Calculated properties

Within GFN1-xTB (tight binding), 19H-SiC is found to have an electron effective mass of 0.61 m_0. Experiment gives SiC (α, wurtzite, P63mc) an electron mass of 0.6 m_e.